- GaCu2S3 (Imm2, No. 44): r2SCAN C44 47.3 GPa, C55 45.1 GPa, C66 18.5 GPa
- La4IrAsS2 (P2/m): r²SCAN+rVV10 C11 126 GPa, C12 43.6 GPa, C13 57.1 GPa, C22 118 GPa, C23 50.6 GPa, C33 119 GPa